Simulation summary

isolated neutral Fe–Hg atom pair, lowest electronic state found, classical scattering by the repulsive part of the potential, by centre-of-mass energy / scalar-relativistic r2SCAN (remark: not checked against measurements) / momentum-transfer cross section (at 100 eV): 4.62 Å² / momentum-transfer cross section (at 300 eV): 2.88 Å² / momentum-transfer cross section (at 1000 eV): 1.62 Å² / momentum-transfer cross section (at 3000 eV): 0.901 Å²
loss of one Cl atom from adsorbed SiCl4 to the W(110) surface, leaving SiCl3* and Cl* / RPBE//rev-vdW-DF2 (remark: the saddle is mainly another motion than the bond's breaking; the reactant is unbound in this method, so this means little) / activation barrier from the adsorbed reactant: 0.14 eV
cubic gallium(III) arsenide (No. 216), (110) APB, after sliding sideways from the ideal structure, with 2×10²⁰ free electrons per cm³ / PBEsol on r2SCAN geometries (remark: not checked against measurements) / fault energy: 414 mJ/m²
periclase (magnesia), carbon substituting for oxygen (C_O), charge +4, C relaxed off the site, like an interstitial beside a vacancy, no free-carrier scattering, 1e20 defects/cm³ / PBEsol (partly with r2SCAN force constants) + T-matrix and Boltzmann transport (remark: the same calculation in r2SCAN missed its lab check on dopants that give free carriers; the defect's scattering is probably a little low) / mean phonon-defect scattering rate (2 THz): 15 ns⁻¹ / mean phonon-defect scattering rate (3 THz): 64 ns⁻¹ / mean phonon-defect scattering rate (4 THz): 240 ns⁻¹ / mean phonon-defect scattering rate (6 THz): 260 ns⁻¹ / mean phonon-defect scattering rate (8 THz): 310 ns⁻¹ / mean phonon-defect scattering rate (12 THz): 350 ns⁻¹
t-phase HfO2 (space group P42/nmc) with 6.25 cation% La and 3.12 cation% Mo, stress-free, one quasi-random Hf29La2MoO64 cell / r2SCAN+rVV10 (remark: the tetragonal cell is distorted, and is tetragonal only on average) / effective coordination number of La: 7.8 / mean bond length of La: 2.413 Å / effective coordination number of Hf: 6.6 / mean bond length of Hf: 2.136 Å / effective coordination number of Mo: 4.9 / mean bond length of Mo: 1.869 Å
one bismuth adatom on free-standing graphene bearing a Stone-Wales defect / r2SCAN+rVV10 (remark: not checked against measurements) / barrier to pass through the sheet from where it lands: 8.54 eV
tetragonal rutile stannic oxide, magnesium substituting for tin (Mg_Sn), in its lowest form at each charge / HSE06 hybrid DFT (remark: not checked against measurements) / change in formation energy at a hydrostatic volume change of -1.5% (charge -2, Fermi level at the valence band top): 36 meV / change in formation energy at a hydrostatic volume change of +1.5% (charge -2, Fermi level at the valence band top): -46 meV / change in formation energy at -2% biaxial strain in the (001) plane (charge -2, Fermi level at the valence band top): 95 meV / change in formation energy at +2% biaxial strain in the (001) plane (charge -2, Fermi level at the valence band top): -118 meV / change in formation energy at -1% strain under uniaxial stress along [100] (charge -2, Fermi level at the valence band top): 16 meV / change in formation energy at +1% strain under uniaxial stress along [100] (charge -2, Fermi level at the valence band top): -8 meV
bare Ir(111) versus amorphous SiO2 with 4.1 OH per nm², initial uptake of tricarbonyl(trimethylenemethane)ruthenium with no inhibitor, precursor at 10 Pa / transition-state theory on r2SCAN+rVV10 (no better than guessing on published processes) (remark: this method missed its lab check on sticking probabilities; first steps on ideal surfaces, not a film's selectivity; one patch of a glass that a learned potential made; the limits are for a further step that takes 1 s or no time; the reference surface relaxed to a lower form; the slab has a lower form; this approach missed its lab check on selectivity; uptake on Ir(111) may be too high) / lower limit of log10 of the uptake rate on Ir(111) over that on SiO2 (250 °C): 7.3 / lower limit of log10 of the uptake rate on Ir(111) over that on SiO2 (350 °C): 7.0 / upper limit of log10 of the uptake rate on Ir(111) over that on SiO2 (250 °C): 8.8 / upper limit of log10 of the uptake rate on Ir(111) over that on SiO2 (350 °C): 10.3
a 5-atom Cu cluster on bare tetragonal W2N(001), of the β-Mo2N type, lowest form found, unreacted with the surface / RPBE (remark: the same calculation in r2SCAN+rVV10 missed its lab check; a much lower form may have been missed; a cluster changed between flat and heaped in this method; the surface is metastable, as it has a lower form) / binding energy per atom against isolated adatoms (positive if bound): 0.09 eV / energy to detach one atom as an isolated adatom: 0.36 eV / energy per atom relative to the bulk metal: 0.05 eV / binding energy per atom against free atoms (positive if bound): 2.99 eV / energy to split into adsorbed clusters of 3 and 2 atoms: 1.10 eV
CH3NCCH2* on Si-terminated IrSi(011) (setting with b < a < c) / rev-vdW-DF2 (remark: this method missed its lab check) / adsorption energy (negative if bound): -2.64 eV / formation energy (against CH4(g), NH3(g) and H2(g)): 2.46 eV
the reaction Cu(hfac)2(g) + 2 Al(CH3CH(CH2)CH3)3(g) → CuAl2(s) + 3/2 CF3CHCHC(CF3)O(g) + 6 CH3C(CH2)CH3(g) + HCHO(g) + 3/2 CO(g) + 3 HF(g), hfac: hexafluoroacetylacetonate / r2SCAN+rVV10//rev-vdW-DF2 (remark: this method missed its lab check, putting depositions too far uphill) / electronic reaction energy: 5.06 eV / reaction free energy with each gas at 1 bar (200 °C): -3.44 eV / reaction free energy with each gas at 1 bar (300 °C): -5.07 eV / reaction free energy with each gas at 1 bar (400 °C): -6.68 eV
SiH-covered Ru/Si-terminated RuSi(110) in the CsCl structure, 0.97 nm² cell / RPBE//rev-vdW-DF2 (remark: not checked against measurements; at best metastable in rev-vdW-DF2) / mean formation energy per adsorbate (9.3 per nm², against SiH4(g) and H2(g)): -0.20 eV
a-InGaZnO4 (cooling rate 270 K/ps), O atom (bonded to 2 In and 1 Ga; to 3 In and 1 Ga without the defect; 2.29 Å from the defect) at an O vacancy (charge 0; the missing O was bonded to 1 In and 2 Ga; nearest metals Ga at 1.7 Å, In at 2.0 Å, Ga at 2.1 Å, Ga at 3.0 Å and Zn at 3.3 Å) / LAK on r2SCAN geometries (remark: such values missed their lab check; a learned potential made the glass) / quadrupole coupling C_Q of ¹⁷O: 3.88 MHz
wurtzite aluminum nitride, boron in an interstitial position (B_i) / DD-RSH-CAM / distance from the B atom to its nearest neighbour, N (charge -3): 1.57 Å
Σ59 (553)[1-10] symmetric tilt grain boundary in fluorite NiSi2 / r2SCAN meta-GGA / shortest Ni-Ni distance: 2.92 Å / shortest Ni-Si distance: 2.22 Å / shortest Si-Si distance: 2.24 Å
isolated Au adatom on single-layer WS2, unreacted with the surface / rev-vdW-DF2 (remark: the same calculation in r2SCAN+rVV10 missed its lab check) / binding energy against the free atom (positive if bound): 0.83 eV
gas-phase silylation reaction HfCl4 + SiHCl3 → Hf(SiCl3)Cl3 + HCl / ωB97X-D3(BJ) / Hf-Si distance (new bond in the first product): 2.65 Å / Hf-Si Mayer bond order (new bond in the first product): 0.76 / Hirshfeld charge on the Hf in the first product: 0.53 e / H-Cl distance (new bond in the second product): 1.28 Å / H-Cl Mayer bond order (new bond in the second product): 0.99
one Kr atom on free-standing graphene with a ten-atom hole (two fused rings) whose 8 rim atoms each carry one H, at the transition state for passing through / r2SCAN+rVV10 / distance from the sheet's mid-plane: 0.00 Å / lateral distance from the defect's centre: 0.00 Å / Bader charge of Kr: 0.01 e / shortest distance from the guest Kr to the sheet's H: 2.59 Å / shortest distance from the guest Kr to the sheet's C: 3.34 Å / widening of the opening (mean in-plane move of the nearest atoms away from the guest): 0.07 Å
Si–Si bond-breaking reaction of SiH(SiH3)2-SiH3, a cluster model for silicon, with HF plus HCl in water, 3 further explicit waters, etchant at 1 mol/L, its parts already together, direct path with no adduct / r2SCAN-D4/SMD//B3LYP-D4 (remark: this method missed its lab check) / Gibbs energy barrier at 25 °C (largest rise from the reactants or any minimum reached first): 131.5 kJ/mol / log10 of the Eyring rate per bond in s⁻¹ (25 °C, 1 mol/L of preassociated etchant): -10.2
In-Ga-Zn oxide (amorphous, 4:2:3 metal atomic ratio), O atom (bonded to 2 In and 1 Zn; 2.94 Å from the defect) at interstitial H (charge -1; as a hydroxyl; nearest metals In at 2.4 Å, In at 2.5 Å, Ga at 2.9 Å, Ga at 2.9 Å and In at 3.1 Å) / HSE06 on r2SCAN geometries (remark: such values missed their lab check; a learned potential made the glass; it may ionize in a larger cell; metals trap two of the electrons, and in HSE06 such forms are almost never as stable as charge +1; includes a lasting rearrangement of the glass) / quadrupole coupling C_Q of ¹⁷O: 5.27 MHz
atomic F adsorbed on 4H-SiC(0001), with one H on each top Si atom, coverage 1.02 per nm² / HSE06-D3//r2SCAN+rVV10 (remark: not checked against measurements; at best metastable, as a reacted form is lower in r2SCAN+rVV10; a bond of the surface opens) / adsorption energy (negative if bound): -1.83 eV / adsorption energy (against half a free F2 molecule): -1.06 eV
cleavage of the WS–O bond in gas-phase WOS / ωB97M-V//ωB97X-D3(BJ) (remark: not checked against measurements; a ground state's spin is unsure; spin-contaminated) / bond dissociation energy at 0 K: 6.84 eV
aqueous-phase silicon–germanium bond oxidation of Si(GeH3)(OH)2-GeH3 (a model cluster for SiGe) with H2O2 as the oxidant and F⁻ present, 3 further explicit waters, etchant at 1 mol/L, its parts already together, multistep oxidation / r2SCAN-D4/SMD//B3LYP-D4 (remark: this method missed its lab check; the vibrations don't confirm a saddle) / Gibbs energy of the second transition state relative to the separated reactants (Si-Ge breaks, 25 °C): 21.8 kJ/mol
reaction 3 Al(CH3CH(CH2)CH3)3(g) + 4 Ti(CH3)Cl3(g) → Al3Ti(s) + 3 TiCl4(g) + 5/2 CH3CH(CH3)CH3(g) + 13/2 CH3C(CH2)CH3(g) + 4 CH4(g) / ωB97M-V with measured sublimation enthalpies and rev-vdW-DF2's formation energy of the solid (remark: this method missed its lab check) / reaction enthalpy at 298 K: -1.09 eV
In-Ga-Zn oxide (amorphous, 5:1:3 metal atomic ratio), In atom (neighbours O at 2.13, 2.16, 2.16, 2.20, 2.24 and 2.25 Å; nearest metal Ga at 2.90 Å; 2.87 Å from the defect) at interstitial H (charge 0; as H on metal; nearest metals Zn at 1.7 Å, In at 2.7 Å, In at 2.9 Å, Zn at 2.9 Å and In at 3.5 Å) / LAK on r2SCAN geometries (remark: a learned potential made the glass; the structure isn't a minimum in HSE06; the isotropic part lacks core polarization; this form is never the stable one in HSE06) / isotropic ¹¹⁵In hyperfine coupling: -45.3 MHz / principal ¹¹⁵In hyperfine value (smallest in size): -43.9 MHz / principal ¹¹⁵In hyperfine value (middle in size): -45.7 MHz / principal ¹¹⁵In hyperfine value (largest in size): -46.4 MHz
loss of one Cl atom from adsorbed SiH3Cl to the Cu(111) surface, leaving SiH3* and Cl* / rev-vdW-DF2 (remark: this method missed its lab check) / activation barrier from the adsorbed reactant: 0.32 eV / energy of the transition state relative to the gas-phase reactant: -0.07 eV
S-decorated Σ5 (210)[001] symmetric tilt GB in face-centred cubic Rh, interstitial, 1.24 solute atoms per nm² / PBEsol + Landauer transport (remark: the same calculation in r2SCAN missed its lab check on pure metals' clean boundaries; may not be converged) / specific resistance added to the clean boundary's: 0.037 fΩ m² / specific resistance: 0.355 fΩ m² / mean electron reflection probability: 45.3 % / Landauer conductance per area: 1.278 ×10¹⁵ S/m²
amorphous Ga-Zn oxide (Ga:Zn = 1:1), H atom (neighbours Ga at 1.61 Å (which has 3 O), Zn at 1.68 Å (3 O); nearest O at 2.57 and 2.73 Å) at an O vacancy holding one H (charge 0; as H on metal; the missing O was bonded to 2 Ga and 1 Zn; nearest metals Ga at 1.6 Å, Ga at 2.0 Å, Zn at 2.2 Å, Ga at 3.3 Å and Ga at 3.5 Å) / HSE06 on r2SCAN geometries (remark: a learned potential made the glass; it may ionize in a larger cell; this form is never the stable one in HSE06) / net s spin on the atom (in its PAW sphere): 0.019 electrons
amorphous Ga2O3, Ga atom (neighbours O at 1.82, 1.89 and 1.92 Å; nearest metal Ga at 3.02 Å; 1.72 Å from the defect) with the most spin in its sphere at an O vacancy (charge +1; the missing O was bonded to 3 Ga; nearest metals Ga at 1.7 Å, Ga at 2.0 Å, Ga at 2.3 Å, Ga at 3.1 Å and Ga at 3.2 Å) / r2SCAN meta-GGA (remark: not checked against measurements; a learned potential made the glass; this method's Ga and In couplings were 30 to 70% too small in two measured radicals; the isotropic part lacks core polarization; this form is never the stable one in HSE06) / isotropic ⁶⁹Ga hyperfine coupling: 3149 MHz / principal ⁶⁹Ga hyperfine value (smallest in size): 3072 MHz / principal ⁶⁹Ga hyperfine value (middle in size): 3074 MHz / principal ⁶⁹Ga hyperfine value (largest in size): 3301 MHz
isolated neutral Al–W atom pair, lowest electronic state found, the interaction energy over the bare nuclei's repulsion / scalar-relativistic r2SCAN (remark: not checked against measurements) / screening function (0.6 Å apart): 0.0327 / screening function (0.7 Å apart): 0.0224 / screening function (0.8 Å apart): 0.0160
isolated P adatom on single-layer MoS2 / r2SCAN+rVV10 / distance to the nearest S atom (at its lowest site): 2.01 Å / height above the clean surface's outermost atom (at its lowest site): 2.00 Å / Bader charge (at its lowest site): 0.39 e / magnitude of its Hirshfeld spin moment (at its lowest site): 0.75 μB
diamond cubic silicon (No. 227), nitrogen in an interstitial position neighboring oxygen in an interstitial position (N_i–O_i), in its lowest form at each charge / HSE06 hybrid DFT / transition level above the valence band top at a hydrostatic volume change of -1.5% (+1/-1): 1.044 eV / transition level above the valence band top at a hydrostatic volume change of +1.5% (+1/-1): 1.057 eV / transition level above the valence band top at -1% strain under uniaxial stress along [110] in the most favourable orientation (+1/-1): 0.989 eV / transition level above the valence band top at +1% strain under uniaxial stress along [110] in the most favourable orientation (+1/-1): 1.009 eV